RhSi (Pnma), dissolved Mo, rich limits set by the pure elements or spontaneous vacancies, ignoring other compounds by PBEsol on r2SCAN geometries (remark: the same calculation in r2SCAN missed its lab check; this route is in doubt) => Q (V_Rh mechanism, equilibrium, Rh-rich, from the most stable site) 5.45 eV, equilibrium E<sub>a</sub> for Rh-vacancy-assisted diffusion from the ground-state site, Si-rich 3.68 eV
RhAl (Pm-3m), W in solid solution, rich limits set by the pure elements or spontaneous vacancies, ignoring other compounds by r²SCAN (remark: this method missed its lab check) => Q (V_Rh mechanism, equilibrium, Rh-rich, from the most stable site) 6.70 eV, equilibrium E<sub>a</sub> for Al-vacancy-assisted diffusion from the ground-state site, Rh-rich 3.23 eV, equilibrium E<sub>a</sub> for Rh-vacancy-assisted diffusion from the ground-state site, Al-rich 3.79 eV, Q (V_Al mechanism, equilibrium, Al-rich, from the most stable site) 7.45 eV